Simulation summary

* orthorhombic CdKCs<sub>2</sub>F<sub>5</sub> (space group Immm, No. 71): r²SCAN number of 2p electrons per fluorine atom in filled states 5.8, occupied F 2p band center relative to the valence band maximum -1.43 eV
* monoclinic RbHB<sub>2</sub>P<sub>2</sub>O<sub>9</sub> (space group P2<sub>1</sub>/c, No. 14): r²SCAN number of 3p electrons per phosphorus atom in filled states 1.1, occupied P 3p band center relative to the valence band maximum -5.80 eV, number of 2p electrons per oxygen atom in filled states 5.0, occupied O 2p band center relative to the valence band maximum -3.21 eV
* La14ScAl (space group P4/mmm): r²SCAN number of 3p electrons per aluminum atom in filled states 2.0, E<sub>F</sub>-referenced center of mass of the occupied Al 3p partial DOS -1.28 eV
* rhombohedral ordered ScMg<sub>1.5</sub>Zn<sub>1.5</sub> (space group R3m, No. 160): r²SCAN ε<sub>1</sub> at 633 nm -0.87, imaginary part of the dielectric function at 633 nm 17
* rhombohedral InTi<sub>2</sub>C (space group R-3m, No. 166): r²SCAN avg. Im ε<sub>inter</sub> for λ from 800 to 2500 nm 27
* monoclinic CrRbCl<sub>3</sub> (space group C2/c, No. 15): r2SCAN+U+rVV10 d<sub>NN</sub>(Cr–Cl) 2.38 angstrom, d<sub>NN</sub>(Rb–Cl) 3.32 angstrom
* tetragonal AgNi<sub>3</sub>Sr<sub>2</sub>Sb<sub>4</sub> (space group P-4m2, No. 115): r²SCAN λ<sub>dip</sub> (reflectance) 530 nm, minimum reflectance of the dip 28 %
* Na₃ScSb₂Te₆ (space group No. 12): HSE06 calculated electronic band gap 1.58 eV
* orthorhombic indium monobromide (space group Cmcm, No. 63): r2SCAN+rVV10 formation energy -0.74 eV per atom [measured: formation enthalpy -175.3 kJ/mol (298.15 K)]
* LaBi2 (space group Cmmm): r2SCAN+rVV10 unscreened Drude plasma frequency ħω_p 4.51 eV, smallest principal Drude plasma energy ħω_p 3.07 eV, lowest-energy plasmon 13.17 eV, solar-weighted absorptance of an optically thick sample 41 %, visible light transmission (VLT) through a 10 nm film 19 %, bandwidth of hyperbolic dispersion 0.00 eV
* orthorhombic SrPF (space group Cmcm, No. 63): r²SCAN average atomic basin volume of strontium from Bader analysis 17.0 Å^3, average atomic basin volume of phosphorus from Bader analysis 26.6 Å^3, average atomic basin volume of fluorine from Bader analysis 13.9 Å^3
* tetragonal InRu<sub>3</sub>Y<sub>4</sub> (space group P4/mmm, No. 123): r²SCAN number of 4d electrons per yttrium atom in filled states 2.0, E<sub>F</sub>-referenced center of mass of the occupied Y 4d partial DOS -1.95 eV, number of 4d electrons per ruthenium atom in filled states 7.5, E<sub>F</sub>-referenced center of mass of the occupied Ru 4d partial DOS -1.62 eV, number of 5s electrons per indium atom in filled states 1.1, E<sub>F</sub>-referenced center of mass of the occupied In 5s partial DOS -6.07 eV
* triclinic FeCuIBr<sub>3</sub> (space group P1, No. 1): r2SCAN+U+rVV10 average atomic basin volume of copper from Bader analysis 15.4 Å^3, average atomic basin volume of iron from Bader analysis 13.1 Å^3, average atomic basin volume of iodine from Bader analysis 43.1 Å^3, average atomic basin volume of bromine from Bader analysis 35.7 Å^3
* hexagonal W<sub>6</sub>BaO<sub>18</sub> (space group P6mm, No. 183): r2SCAN+U electric field gradient (EFG) V<sub>zz</sub> at barium nuclei 9.01 ×10²¹ V/m², η<sub>Q</sub>(Ba) 0.00, absolute value of eQV_zz/h at the barium nucleus 51.4 MHz, highest ν<sub>NQR</sub>(Ba) 25.7 MHz
* YCrBr6 (space group C2): r2SCAN+U+rVV10 shifted to the HSE06 gap n(0) 1.99, high-frequency dielectric constant 3.97, refractive index at a wavelength of 589 nm 2.08, zero-frequency electronic birefringence Δn(0) 0.044, birefringence (λ = 589 nm) 0.053, Abbe number (ν<sub>d</sub>) 14
* triclinic CuEuP<sub>2</sub>O<sub>7</sub> (space group P-1, No. 2): r2SCAN+U cell volume per atom 11.7 A^3/atom
* tetragonal Zn<sub>4</sub>Au<sub>3</sub>MgLa<sub>2</sub> (space group P-4m2, No. 115): r²SCAN reflectivity (450 nm) 48 %, reflectivity (550 nm) 59 %, reflectivity (633 nm) 63 %, reflectivity (650 nm) 65 %
* triclinic C<sub>14</sub>H<sub>12</sub>O<sub>8</sub>S<sub>4</sub> (space group P-1, No. 2): r2SCAN+rVV10 shifted to the HSE06 gap refractive index at 589 nm at 38° to the c axis 1.47, refractive index for 589 nm light polarised at an angle of 23° to the b-axis 1.72, real part of the refractive index at 589 nm with the electric field 39° off the a axis 2.12
* monoclinic Mo<sub>5</sub>W<sub>2</sub> (space group C2/m, No. 12): r²SCAN interband contribution to ε<sub>2</sub> at 0.5 eV 24, interband contribution to ε<sub>2</sub> at 0.75 eV 22, interband contribution to ε<sub>2</sub> at 1 eV 21, interband contribution to ε<sub>2</sub> at 1.25 eV 19, interband contribution to ε<sub>2</sub> at 1.5 eV 20, interband contribution to ε<sub>2</sub> at 2 eV 30
* triclinic C<sub>16</sub>H<sub>28</sub>N<sub>2</sub>O<sub>4</sub> (space group P-1, No. 2): r2SCAN+rVV10 shifted to the HSE06 gap n(0) 1.65, high-frequency dielectric constant 2.71, refractive index at a wavelength of 589 nm 1.67, zero-frequency electronic birefringence Δn(0) 0.147, birefringence (λ = 589 nm) 0.167, Abbe number (ν<sub>d</sub>) 34
* ZrCoIrAl (space group F-43m): r²SCAN bulk modulus B 188 GPa
* BaGa2TeO6 (space group C2/c): r²SCAN average Bader charge of Ba 1.63 e, average Bader charge of Ga 1.94 e, average Bader charge of Te 2.43 e, average Bader charge of O -1.32 e
* orthorhombic Zn<sub>3</sub>CuSr (space group Cmcm, No. 63): r²SCAN color coordinate L* 89, colour parameter a* -1, b* 1, chroma C* 1
* orthorhombic Mg<sub>4</sub>La<sub>3</sub>Sr (space group Pmmm, No. 47): r²SCAN Drude plasma frequency 2.38 eV, √⟨v_F²⟩ 2.80 ×10⁵ m/s, resistivity–mean free path product (ρλ) 26.2 ×10⁻¹⁶ Ω m², lowest Drude plasma frequency 2.17 eV, maximum plasma energy ħω_p 2.49 eV, product of resistivity and electron mean free path along the most favourable axis 23.9 ×10⁻¹⁶ Ω m²